1. amorphous InGaZnO4 (cooled at 270 K/ps), nearest metal to an H on metal at an O vacancy holding two H (charge 0): r²SCAN ΔSCF (remark: not checked against measurements; a learned potential made the glass; some sites include a lasting rearrangement of the glass) ΔBE(Zn 2p) relative to the Zn mean in the defect-free film (max of 5 Zn sites) 0.28 eV, 1σ width of the Zn 2p core-level shift (CLS) distribution for the 5 sites where that species is Zn 0.08 eV